Simulation summary

We ran PBE0-D3(BJ)//ωB97X-D3(BJ) on gaseous Si(NSi2H6) (name: (disilylamido)silicon) (remark: not checked against measurements) and found that its vertical ionization energy is 6.82 eV, its adiabatic ionization energy is 6.43 eV, its vertical electron affinity is 0.67 eV, its adiabatic electron affinity is 0.98 eV and its anion vertical detachment energy is 1.25 eV. When gaseous SnCl2(CO) (name: carbonyldichlorotin) is calculated with B2GP-PLYP-D3(BJ)//ωB97X-D3(BJ) (remark: not checked against measurements), the vertical ionization energy is 9.87 eV, the adiabatic ionization energy is 9.48 eV, the vertical electron affinity is 0.71 eV, the adiabatic electron affinity (the anion is in loosely held pieces) is 1.47 eV and the anion vertical detachment energy (the anion is in loosely held pieces) is 1.75 eV. We ran CCSD(T)//ωB97X-D3(BJ) on gaseous CCl2 (name: dichloromethylene) and found that its vertical ionization energy is 10.03 eV, its adiabatic ionization energy is 9.24 eV and its adiabatic electron affinity is 1.56 eV. When gaseous SnEt3 (name: triethyltin) is calculated with CCSD(T)//ωB97X-D3(BJ) (remark: not checked against measurements), the vertical ionization energy is 6.97 eV, the adiabatic ionization energy is 6.16 eV, the vertical electron affinity is 1.06 eV, the adiabatic electron affinity is 1.68 eV and the anion vertical detachment energy is 2.03 eV. When gaseous RuMe4 (name: tetramethylruthenium) is calculated with r2SCAN-D4//ωB97X-D3(BJ) (remark: not checked against measurements), the vertical ionization energy is 7.25 eV, the adiabatic ionization energy is 7.17 eV, the adiabatic electron affinity is 0.14 eV and the anion vertical detachment energy is 1.28 eV. When gaseous chd (name: 1,3-cyclohexadiene) is calculated with ωB97M-V//ωB97X-D3(BJ), the vertical ionization energy is 8.20 eV and the adiabatic ionization energy is 7.93 eV. We ran ωB97M-V//ωB97X-D3(BJ) on gaseous MoF5Cl (name: chloropentafluoromolybdenum) (remark: not checked against measurements) and found that its vertical ionization energy is 12.82 eV, its adiabatic ionization energy is 11.46 eV, its vertical electron affinity is 4.10 eV, its adiabatic electron affinity is 4.54 eV and its anion vertical detachment energy is 4.92 eV. We ran r2SCAN-D4//ωB97X-D3(BJ) on gaseous Y(NH2)2 (name: diamidoyttrium) (remark: not checked against measurements) and found that its vertical ionization energy is 5.48 eV, its adiabatic ionization energy is 5.40 eV, its vertical electron affinity is 0.54 eV, its adiabatic electron affinity is 0.59 eV and its anion vertical detachment energy is 0.58 eV. We ran ωB97M-V//ωB97X-D3(BJ) on gaseous Et2S2 (name: diethyl disulfide) and found that its vertical ionization energy is 8.68 eV, its adiabatic ionization energy is 7.83 eV and its adiabatic electron affinity is 0.16 eV. When gaseous HfO2 (name: hafnium dioxide) is calculated with r2SCAN-D4//ωB97X-D3(BJ) (remark: not checked against measurements), the vertical ionization energy is 8.93 eV, the vertical electron affinity is 2.06 eV, the adiabatic electron affinity is 2.08 eV and the anion vertical detachment energy is 2.21 eV. We ran PBE0-D3(BJ)//ωB97X-D3(BJ) on gaseous Al(NH2)2 (name: diamidoaluminium) (remark: not checked against measurements) and found that its vertical ionization energy is 7.82 eV, its adiabatic ionization energy is 6.71 eV, its vertical electron affinity is 0.65 eV, its adiabatic electron affinity is 0.94 eV and its anion vertical detachment energy is 1.23 eV. When gaseous Si(NH2)3 (name: triamidosilicon) is calculated with r2SCAN-D4//ωB97X-D3(BJ) (remark: not checked against measurements), the vertical ionization energy is 6.73 eV, the adiabatic ionization energy is 5.46 eV, the vertical electron affinity is 0.01 eV, the adiabatic electron affinity is 0.55 eV and the anion vertical detachment energy is 1.24 eV. When gaseous ReF6 (name: rhenium hexafluoride) is calculated with B2GP-PLYP-D3(BJ)//ωB97X-D3(BJ) (remark: not checked against measurements), the vertical ionization energy is 10.95 eV, the adiabatic ionization energy is 10.85 eV, the vertical electron affinity is 3.89 eV, the adiabatic electron affinity is 4.29 eV and the anion vertical detachment energy is 4.73 eV. We ran B2GP-PLYP-D3(BJ)//ωB97X-D3(BJ) on gaseous Os(OH)4 (name: tetrahydroxoosmium) (remark: not checked against measurements; a ground state's spin is unsure) and found that its vertical ionization energy is 8.72 eV, its adiabatic ionization energy is 8.07 eV, its vertical electron affinity is 1.87 eV and its adiabatic electron affinity is 2.38 eV. When gaseous AlMe2(OSiH3) (name: dimethyl(siloxo)aluminium) is calculated with PBE0-D3(BJ)//ωB97X-D3(BJ) (remark: not checked against measurements), the vertical ionization energy is 9.56 eV, the adiabatic ionization energy is 9.02 eV, the adiabatic electron affinity is 0.21 eV and the anion vertical detachment energy is 1.08 eV. When gaseous AlH3(thf) (name: trihydrido(tetrahydrofuran)aluminium) is calculated with B2GP-PLYP-D3(BJ)//ωB97X-D3(BJ) (remark: not checked against measurements), the vertical ionization energy is 9.70 eV and the adiabatic ionization energy is 8.35 eV. When gaseous ZrCpF3 (name: (cyclopentadienyl)trifluorozirconium) is calculated with r2SCAN-D4//ωB97X-D3(BJ) (remark: not checked against measurements), the vertical ionization energy is 9.63 eV, the adiabatic ionization energy is 9.08 eV, the adiabatic electron affinity is 0.22 eV and the anion vertical detachment energy is 1.08 eV. We ran r2SCAN-D4//ωB97X-D3(BJ) on gaseous WClBr4 (name: tetrabromochlorotungsten) (remark: not checked against measurements) and found that its vertical ionization energy is 8.11 eV, its adiabatic ionization energy is 8.04 eV, its vertical electron affinity is 2.96 eV, its adiabatic electron affinity is 3.23 eV and its anion vertical detachment energy is 3.28 eV. When gaseous CoCl2Br (name: bromodichlorocobalt) is calculated with PBE0-D3(BJ)//ωB97X-D3(BJ) (remark: not checked against measurements), the vertical ionization energy is 10.71 eV, the adiabatic ionization energy (the cation is rearranged) is 10.32 eV and the adiabatic electron affinity is 4.29 eV. When gaseous WCl (name: tungsten monochloride) is calculated with B2GP-PLYP-D3(BJ)//ωB97X-D3(BJ) (remark: not checked against measurements; includes a large, rough spin-orbit shift), the vertical ionization energy is 8.02 eV, the adiabatic ionization energy is 7.84 eV, the vertical electron affinity is 1.50 eV, the adiabatic electron affinity is 1.55 eV and the anion vertical detachment energy is 1.61 eV. When gaseous Cu(acac)(C2H4) (name: (acetylacetonato)(ethylene)copper) is calculated with B2GP-PLYP-D3(BJ)//ωB97X-D3(BJ) (remark: not checked against measurements), the vertical ionization energy is 8.24 eV and the adiabatic ionization energy is 7.87 eV. When gaseous SiMe(NEt2) (name: (diethylamido)(methyl)silicon) is calculated with PBE0-D3(BJ)//ωB97X-D3(BJ) (remark: not checked against measurements), the vertical ionization energy is 7.69 eV and the adiabatic ionization energy is 7.20 eV. When gaseous InCl2(OSiH3) (name: dichloro(siloxo)indium) is calculated with r2SCAN-D4//ωB97X-D3(BJ) (remark: not checked against measurements), the vertical ionization energy is 10.42 eV, the vertical electron affinity is 1.16 eV, the adiabatic electron affinity is 2.52 eV and the anion vertical detachment energy is 3.52 eV. We ran PBE0-D3(BJ)//ωB97X-D3(BJ) on gaseous AlF(OH)2 (name: fluorodihydroxoaluminium) (remark: not checked against measurements) and found that its vertical ionization energy is 11.85 eV, its adiabatic ionization energy is 11.17 eV, its adiabatic electron affinity is 0.40 eV and its anion vertical detachment energy is 1.41 eV. We ran PBE0-D3(BJ)//ωB97X-D3(BJ) on gaseous TaO(OMe) (name: methoxooxotantalum) (remark: not checked against measurements) and found that its vertical ionization energy is 7.31 eV, its adiabatic ionization energy is 7.18 eV, its vertical electron affinity is 0.84 eV, its adiabatic electron affinity is 1.03 eV and its anion vertical detachment energy is 1.35 eV. When gaseous TaBr (name: tantalum monobromide) is calculated with r2SCAN-D4//ωB97X-D3(BJ) (remark: not checked against measurements; includes a large, rough spin-orbit shift; a ground state's spin is unsure), the vertical ionization energy is 7.11 eV and the adiabatic ionization energy is 7.05 eV. We ran B2GP-PLYP-D3(BJ)//ωB97X-D3(BJ) on gaseous B(allyl)Me2 (name: (allyl)dimethylborane) (remark: not checked against measurements) and found that its vertical ionization energy is 9.23 eV and its adiabatic ionization energy is 8.60 eV. We ran PBE0-D3(BJ)//ωB97X-D3(BJ) on gaseous BCl(OH2) (name: aquachloroboron) (remark: not checked against measurements) and found that its vertical ionization energy is 10.21 eV, its adiabatic ionization energy is 7.05 eV and its vertical electron affinity is 0.34 eV. We ran B2GP-PLYP-D3(BJ)//ωB97X-D3(BJ) on gaseous nOctSH (name: 1-octanethiol) and found that its vertical ionization energy is 9.01 eV and its adiabatic ionization energy is 8.60 eV. We ran ωB97M-V//ωB97X-D3(BJ) on gaseous GeCl2(OtBu) (name: (tert-butoxo)dichlorogermanium) (remark: not checked against measurements) and found that its vertical ionization energy is 8.90 eV, its vertical electron affinity is 2.40 eV, its adiabatic electron affinity is 3.48 eV and its anion vertical detachment energy is 4.31 eV. When gaseous Ir(C5Me5)(CO) (name: carbonyl(pentamethylcyclopentadienyl)iridium) is calculated with ωB97M-V//ωB97X-D3(BJ) (remark: not checked against measurements; a ground state's spin is unsure), the vertical ionization energy is 6.33 eV, the adiabatic ionization energy is 6.12 eV, the vertical electron affinity is 1.04 eV and the adiabatic electron affinity is 1.29 eV. We ran ωB97M-V//ωB97X-D3(BJ) on gaseous W(CO)4(NH3) (name: amminetetracarbonyltungsten) (remark: not checked against measurements) and found that its vertical ionization energy is 7.29 eV, its vertical electron affinity is 0.91 eV, its adiabatic electron affinity is 1.16 eV and its anion vertical detachment energy is 1.51 eV.